DFT results

At the r2SCAN+rVV10 level, triclinic Rb2AsCl3F2 (space group P-1) shows an electron effective mass of 1.30 m_0.

According to r2SCAN+U, trigonal RbFe(SO4)2 (space group P-3) has an electron effective mass of 11.00 m_0.

At the r2SCAN+rVV10 level, triclinic C18H34MgN4O14 (space group P-1) shows an electron effective mass of 8.00 m_0.

According to r2SCAN+rVV10, TlYSeS (space group P63mc) has an electron effective mass of 0.63 m_0.

According to r2SCAN+rVV10, trigonal CsRbHfCl6 (space group P-31c) has an electron effective mass of 14.00 m_0.

According to r2SCAN+U, orthorhombic TlMnAlF6 (space group Imma) has an electron effective mass of 1.50 m_0.

At the r2SCAN+U+rVV10 level, KMgMnCl6 (space group C2/c) shows an electron effective mass of 12.00 m_0.

At the r2SCAN+rVV10 level, tetragonal TlBCl4 (space group P-421c) shows an electron effective mass of 1.00 m_0.